Calculated properties

Within ωB97M-V//r²SCAN+rVV10, the ligand transfer F* + WCl6 → Cl* + WFCl5, which hands Cl to a top Si atom (originally bonded to 3 O and 1 F) on alpha-cristobalite SiO2 (101) surface bearing 4.9 F per square nanometre (1.63 nm² cell) (remark: not checked against measurements) is found to have an adsorption energy E_ads prior to reaction, with negative values for exothermic adsorption of -0.46 eV, an energy of reaction between the separated reactants and the separated products of 0.22 eV, an energy of reaction from the isolated reactants to the adsorbed products, without desorption of -0.24 eV and a product desorption energy of 0.46 eV.
Within rev-vdW-DF2//r²SCAN+rVV10, the reaction O-Sn(OMe)3* + H2O → O-Sn(OH)(OMe)2* + MeOH (co-reactant's ligand exchange; following O-H* + Sn(OMe)4 → O-Sn(OMe)3* + MeOH; the grafted Sn is bonded to two O and one OH of the surface) on hydroxylated β-Ga2O3(010) with a terminal-OH coverage of 5.8 per nm² and a bridging-OH coverage of 5.8 per nm² (1.37 nm² cell) (remark: not checked against measurements) is found to have an E_ads of the unreacted molecule (negative = bound) of -0.64 eV, an E(separated products) − E(separated reactants) of -0.04 eV, an energy of reaction from isolated reactants to adsorbed products, before any product desorbs of -0.36 eV and a desorption energy of the gaseous product of 0.33 eV.
In substituting for As near the interface between HfO2 and In-terminated InAs(001) (8.2 Å into the InAs from interface 1, the upper cation-terminated (001) face of InAs against HfO2, at a site bonded to 4 In) was studied in HISS (remark: one site in one model; the same calculation in HSE06 missed its lab check), where its thermodynamic charge-state transition energy (+1/0) from the valence band top of InAs equals 0.32 eV.
N2O* → N2* + O* on Cp-precovered Ir(111) (1.9 Cp/nm²) (1.61 nm² cell) was studied in harmonic transition-state theory on optB88-vdW//rev-vdW-DF2 (remark: the same calculation in rev-vdW-DF2 missed its lab check on clean surfaces' barriers; the layer has a lower arrangement that the search missed; counts from the reactant's rearranged layer; the top may be too high, as its layer is in a higher form than the reactant's), where its log10 of the reverse rate coefficient in s⁻¹ per surface site at 300 °C, for unit coverages of the reacting species equals -5.6 and its log₁₀ of the reaction probability per gas-surface collision at 300 °C, without blocking by the layer equals 0.0.
Within HSE06, interstitial K in InAl7N8 (Cm) (an ordered alloy) (remark: a lower state may be missing; a further charge may be stable; this method missed its lab check) is found to have an upper limit of the stable charge-state range of 1 e and a lowest stable charge state of 0.00 e.
An O atom (of a hydroxyl; neighbours Ga at 1.86 Å (which has 5 O), In at 2.24 Å (6 O); H at 0.996 Å; 1.0 Å from the defect) at interstitial H (charge +1; as a hydroxyl; nearest metals Ga at 2.4 Å, In at 2.6 Å, In at 2.8 Å, In at 2.9 Å and Zn at 3.2 Å) in amorphous 10:1:1 indium-gallium-zinc oxide (1 eV broadening, energy scale calibrated to ZnO's measured peak) was studied in r²SCAN with half a core hole (remark: not checked against measurements; a learned potential made the glass; includes a lasting rearrangement of the glass), where its peak absorption cross section at the oxygen K edge (1st peak out of 2) equals 0.84 Mb and its oxygen K-edge photoabsorption cross section at peak 2 of 2 equals 1.48 Mb.
Within r²SCAN on HSE06 geometries, Sb on Sn's site next to Zn on Sn's site in rutile SnO2 (P42/mnm) (charge 0, spin 1/2, about Cs symmetry, nucleus: Zn with 6 O at 2.05 to 2.27 Å, part of the defect, 2.27 Å from the atom with the most spin) is found to have a CQ(⁶⁷Zn) of 15.3 MHz and a spin density integrated over the atom's Voronoi cell of -0.004 electrons.
Cl trapped at a vacancy of N in Ti2N (P42/mnm) (Cl next to 6 Ti, including the vacancy's formation, Cl taken from Cl2 gas, removed N referred to the pure element) was studied in r²SCAN+rVV10 on rescaled r²SCAN geometries (remark: not checked against measurements), where its E_sol (no ZPE) equals 4.13 eV and its ΔE_sol (with r2SCAN ZPE correction) equals 4.19 eV.
Within HSE06 ΔSCF, an N atom (bonded to 4 Ga at 1.91 to 1.97 Å; 2.4 Å from the defect's centre; 0.9 Å into the Al0.25Ga0.75N from the interface at the Ga face (0001) of GaN) at interstitial H (charge -1; 2.3 Å into the Al0.25Ga0.75N from the interface at the Ga face (0001) of GaN) in a stack of pseudomorphic Al0.25Ga0.75N/GaN(0001) (remark: atoms' shifts narrowly missed their lab check; one small model of the interface; the alloy is an ordered stand-in) is found to have a defect-induced shift in the N 1s binding energy of the same atom of -0.75 eV.
cyclo[C(CHCH3)CHCHCHCH](ads) → cyclo[C(CHCH2)CHCHCHCH](ads) + H(ads) over Al-terminated Ni2Al3 (10-11) was studied in optB88-vdW//rev-vdW-DF2 (remark: not checked against measurements), where its reaction energy for separately adsorbed reactants and products equals -0.20 eV.
Within HSE06, an O vacancy with added H near the interface of amorphous HfO2 on amorphous SiO2 (0.8 Å into the amorphous SiO2 from interface 1) (remark: one site in one model; this method missed its lab check) is found to have an A_iso(29Si) of the atom with the highest spin population, q = 0 of -1370.4 MHz.
An O atom (bonded to 2 Ga and 1 Zn; 3.97 Å from the defect) at an O vacancy (charge +2; the missing O was bonded to 3 Ga; nearest metals Ga at 1.8 Å, Ga at 1.8 Å, Ga at 2.3 Å, Zn at 3.3 Å and Zn at 3.4 Å) in amorphous Ga-Zn oxide (Ga:Zn = 1:1) was studied in HSE06 on r²SCAN geometries (remark: such values missed their lab check; a learned potential made the glass; includes a lasting rearrangement of the glass), where its oxygen-17 quadrupolar coupling C_Q equals 4.72 MHz.
inward oxygen diffusion at NiAl(100) (Al-terminated) (1.5 O atoms/nm², from its most stable site on the surface to that up to 2.15 Å deep) was studied in BEEF-vdW + harmonic transition-state theory on rescaled rev-vdW-DF2 geometries and vibrations (remark: not checked against measurements; run without spin, though it may be magnetic), where its rate constant at 200 °C expressed as log₁₀(k/s⁻¹) equals -24.0, its rate constant at 300 °C expressed as log₁₀(k/s⁻¹) equals -17.5 and its rate constant at 400 °C expressed as log₁₀(k/s⁻¹) equals -13.0.
Within ωB97M-V/C-PCM//B3LYP-D4, Ge–O bond cleavage in Ge(OH)-OGeOH (a cluster model of GeO) by OH⁻ in aqueous solution (3 further explicit waters, etchant at 1 mol/L, associative path) (remark: this method missed its lab check) is found to have an activation free energy at 25 °C (largest rise from the reactants or any earlier minimum) of 76.4 kJ/mol and a log10 k (Eyring, per bond, k in s⁻¹, 25 °C, 1 M etchant) of -0.6.
Within r²SCAN on HSE06 geometries, vanadium at the Al position in alpha-Al2O3 (#167) (charge +1, spin 1/2, about C1 symmetry, nucleus: Al with 6 O at 1.83 to 2.00 Å, 2.83 Å from the atom with the most spin) (remark: the isotropic part lacks core polarization) is found to have an isotropic hyperfine parameter a for ²⁷Al of 14.5 MHz and a b(²⁷Al) = (A∥ − A_iso)/2 of 1.13 MHz.
An O atom (bonded to 2 Ga and 1 Zn at 1.84 to 2.05 Å) in amorphous gallium-zinc oxide (2:1 Ga:Zn) (defect-free, quenched sample 5) was studied in r²SCAN with semicore states (remark: such values missed their lab check; a learned potential made the glass), where its oxygen-17 quadrupolar coupling C_Q equals -5.19 MHz.
Within PBEsol on r²SCAN geometries, Ga diffusing by the vacancy mechanism in intermetallic OsAl (#221) (on Os's site, paired with a vacancy of Os) (remark: not checked against measurements) is found to have a solute–vacancy binding enthalpy at 0 K (positive when the pair is bound) of 0.28 eV.
Within DD-PBE0 on HSE06 geometries, S on N's site next to Zr on Al's site in wurtzite AlN (P63mc) (charge +1, spin 1/2, about Cs symmetry, nucleus: S with 3 Al at 2.20 Å and 1 Zr at 2.44 Å, part of the defect, 2.44 Å from the atom with the most spin) (remark: the isotropic part lacks core polarization) is found to have an isotropic component of the sulfur-33 hyperfine interaction of -10.5 MHz and a uniaxial hyperfine constant (A∥ − a)/2 of sulfur-33 of -0.83 MHz.
Within PBEsol ΔSCF on r²SCAN+rVV10 geometries, a C atom (in C2H5Al; bonded to 3 H and C) of the adsorbed product of the step O-H* + O-AlEt2* → (O)2AlEt* + C2H6 (earlier: AlEt3 monomer binds at O-H and loses Et as C2H6) on hydroxylated hexagonal La2O3(0001), with 10.0 OH per nm² (coverage 0.83 per nm²) (remark: not checked against measurements; one of several forms of this termination; the surface is metastable, as it has a lower form; the product may have lower forms; a little less sure, as it converged slowly) is found to have a C 1s binding energy shift relative to C bonded to 3 H and C in gas-phase AlEt3 of -1.77 eV.
Within r2SCAN, an O atom (neighbours Ga at 1.82 Å (which has 3 O), In at 2.15 Å (5 O), In at 2.20 Å (6 O); 3.65 Å from the defect) at an O vacancy holding one H (charge 0; as H on metal; the missing O was bonded to 1 In, 1 Ga and 2 Zn; nearest metals Zn at 1.9 Å, Ga at 1.9 Å, Zn at 2.4 Å, In at 2.4 Å and Ga at 2.6 Å) in amorphous 3:2:1 indium-gallium-zinc oxide (remark: a learned potential made the glass; this form is never the stable one in HSE06) is found to have an integrated s spin density within the atom's PAW sphere of 0.003 electrons and a l = 1 projected spin population in the atom's PAW augmentation sphere of 0.062 electrons.
a near-interface Si dangling bond with two Si and one Ge back-bonds in the HfO2/SiO2/Si-strained Si0.75Ge0.25(001) stack (0.4 Å into the Si0.75Ge0.25 from interface 1, the upper (001) face of Si0.75Ge0.25 against SiO2, total charge 0, reaction: Si-H + HF → Si-F + H2) was studied in r2SCAN (remark: one path at one site in one model; not checked against measurements), where its activation barrier in the forward direction equals 2.22 eV, its activation energy of the reverse reaction equals 2.48 eV and its total-energy change from initial to final state equals -0.26 eV.
the thermal ALD sequence Co(Me-amd)2 → SiH4 → H2 for CoSi2 on CoSi2(110) with mixed Co/Si termination (doses: 10 Pa for 2 s then 100 Pa for 10 s then 100 Pa for 10 s, with 5 s purges, Me-amd: N,N'-dimethylacetamidinate) was studied in a mean-field microkinetic model on r²SCAN+rVV10//rev-vdW-DF2 (worse than guessing on published processes) (remark: this model missed its lab check; the model has no sink for the precursor's carbon, so any that stays limits growth; the precursor may be bound too weakly, as this method favours another spin; self-limited growth, with solid Si3N4 favoured), where its net number of Co atoms deposited per unit area per cycle at 300 °C equals 1.1 atoms/nm² and its net number of Si atoms deposited per unit area per cycle at 300 °C equals 2.1 atoms/nm².
Within r²SCAN-D4//ωB97X-D3(BJ), the gas-phase formation of ScBr2Cl and BBrCl2 from ScBr3 and BCl3 via ligand exchange (remark: not checked against measurements) is found to have a ΔrH(298 K) of 12.3 kJ/mol.
Within HSE06, Ta on Ti's site in rutile TiO2 (P42/mnm) (charge 0, spin 1/2, about C2v symmetry, nucleus: Ti with 6 O at 1.86 to 2.03 Å, 2.86 Å from the atom with the most spin, the lower in isotropic coupling's size of 2 such) (remark: hardly checked against measurements for such a metal; the defect's images may have set the spin's place; much of the isotropic part may be the PAW potential's error; the orbital term is left out, and may be large) is found to have a ⁴⁷Ti hyperfine matrix eigenvalue with the smallest absolute value of -0.67 MHz, a ⁴⁷Ti principal hyperfine coupling constant (intermediate in magnitude) of 1.64 MHz, a ⁴⁷Ti principal hyperfine coupling constant (largest in magnitude) of 3.16 MHz and a core-polarization contribution to the ⁴⁷Ti isotropic hyperfine coupling of 4.37 MHz.
diamond(100)-(2×1), with one H on each dimer atom, after replacing 4.0 H per nm² by Cl (1.01 nm² cell) was studied in r²SCAN+rVV10, where its mean net atomic charge (Bader) of added Cl with 1 C neighbours equals -0.31 e and its average Cl–C distance for added Cl with 1 bonded C neighbours equals 1.812 Å.
Within ωB97M-V//ωB97X-D3(BJ), the gas-phase formation of WH2(O)F2 and AlH2F from WH(O)F3 and AlH3 via ligand exchange (remark: not checked against measurements) is found to have a ΔrH(298 K) of -73.6 kJ/mol, a Gibbs free energy change for the reaction at 100 °C and 1 bar of -80.2 kJ/mol, a Gibbs free energy change for the reaction at 200 °C and 1 bar of -81.8 kJ/mol, a Gibbs free energy change for the reaction at 300 °C and 1 bar of -83.4 kJ/mol and a Gibbs free energy change for the reaction at 400 °C and 1 bar of -84.9 kJ/mol.
the reaction SiH3Cl* → SiH3* + Cl* on Ni-terminated δ-Ni2Si(100) (axes b < a < c) precovered with 13.4 Si per nm² (1.05 nm² cell) was studied in harmonic transition-state theory on rev-vdW-DF2 (remark: this method missed its lab check on clean surfaces' barriers; the surface itself rearranges), where its log10 of the reverse rate coefficient in s⁻¹ per surface site at 300 °C, for unit coverages of the reacting species equals -3.8.
Within PBEsol on HSE06 geometries, Rh at the Hf position (Rh_Hf) in ordered Hf0.5Zr0.5O2 (#7) (polar orthorhombic phase, Hf and Zr in alternate (001) planes, charge 0, spin 1/2, about C1 symmetry, nucleus: Rh with 6 O at 1.94 to 2.09 Å, part of the defect and with the most spin) is found to have a spin density integrated over the atom's Voronoi cell of 0.611 electrons.
O on N's site next to O on N's site in h-BN (P63/mmc) (at the measured lattice, charge -1, spin 1/2, about C1 symmetry, nucleus: O with 2 B at 1.40 to 1.41 Å, part of the defect, 1.41 Å from the atom with the most spin) was studied in PBEsol on HSE06 geometries, where its Fermi contact hyperfine coupling a_iso of ¹⁷O equals -7.74 MHz, its ¹⁷O anisotropic hfi parameter (A∥ − a)/2 equals -13.4 MHz, its CQ(¹⁷O) equals 5.81 MHz and its spin density integrated over the atom's Voronoi cell equals 0.075 electrons.
Within binary-encounter-Bethe (BEB) theory on Hartree-Fock orbitals with an ωB97M-V threshold, gaseous TeCl(NMe2) (name: chloro(dimethylamido)tellurium) (remark: this method missed its lab check) is found to have a total electron-impact ionization cross section at the peak of 15.5 Å².
Ru at the Zn position (Ru_Zn) in ordered Mg0.5Zn0.5Se (#115) (an ordered alloy) was studied in HSE06, where its shortest Ru–Se separation, defect charge -1 equals 2.55 Å and its off-center displacement of Ru (charge state -1) equals 0.00 Å.
Sc at the Ta position (Sc_Ta) in anosovite-type Ta3N5 (on the 4c site with 6 N neighbours at a mean 2.08 Å, with chemical potentials relative to the elements of -3.73 eV for Sc and -1.68 eV for Ta) was studied in r²SCAN with HSE06 band edges (remark: not checked against measurements), where its ΔEf(q = +3) with the Fermi energy at the VBM equals 0.64 eV, its ΔEf(q = +2) with the Fermi energy at the VBM equals 1.36 eV, its ΔEf(q = +1) with the Fermi energy at the VBM equals 2.57 eV and its ΔEf(q = 0) with the Fermi energy at the VBM equals 3.98 eV.